HSE06+D3(BJ) run on Pt5S2Se6Te2 (P1), Sb substituting for Te (site 1 of 2), 1 in 4 finished: electronic density of states near the Fermi level (within about 0.4 eV) = 0.138 states/eV per atom
r²SCAN run on Co₄Ag₅Cu₃ (P3m1) finished: electronic density of states near the Fermi level (within about 0.4 eV) = 0.555 states/eV per atom, spin polarization P close to the Fermi level = -52.30 %, largest on-site spin moment = 2.010 Bohr magnetons
r²SCAN run on Ag₁₂Zn₃Ga (P4/mmm), neutral Zn-on-Ag antisite defect (site 3 of 5), 32-atom cell finished: electronic density of states near the Fermi level (within about 0.4 eV) = 0.286 states/eV per atom
WC run on Rh₄ZnGe₂ (P4/mmm) finished: electronic density of states near the Fermi level (within about 0.4 eV) = 0.370 states/eV per atom
r²SCAN run on Mo₃Ir (Pm-3n), substitutional Ta on the Mo site, 4.17% Ta (remark: doubtful: the cells may differ in a second way, such as a distortion that only some of them made, so their differences needn't come from the stated change) finished: electronic density of states near the Fermi level (within about 0.4 eV) = 1.005 states/eV per atom
MGGAC run on V2TiMoS8 (Pmm2) finished: electronic density of states near the Fermi level (within about 0.4 eV) = 0.353 states/eV per atom, spin polarization P close to the Fermi level = 23.49 %, largest on-site spin moment = 0.948 Bohr magnetons
HSE run on Au₃Ag₃Al₂ (P-62m), substitutional Hg on the Au site, 1 in 9 finished: electronic density of states near the Fermi level (within about 0.4 eV) = 0.194 states/eV per atom
GGA-PBEsol run on Ru₂IrCo₃ (Amm2) finished: electronic density of states near the Fermi level (within about 0.4 eV) = 1.327 states/eV per atom, spin polarization P close to the Fermi level = 4.31 %, largest on-site spin moment = 0.525 Bohr magnetons